DFT results

MgTa2N3 (P6_3/mcm), sulfur interstitial defect | the study of a defect (r2SCAN, against HSE06's band edges) | defect's formation energy in mid-gap, under the growth that favours it 10.72 eV | interstitial's formation energy in mid-gap, from its element 9.33 eV
CdBe4Te5 (I-4m2), As on Te's site | the study of a defect (r2SCAN+rVV10, against HSE06's band edges) | defect's formation energy in mid-gap, under the growth that favours it -0.24 eV